DFT results

When beryllium selenide (BeSe) (space group P-3m1) is calculated with GFN1-xTB (tight binding), the E − EZB is 332.5 meV/atom.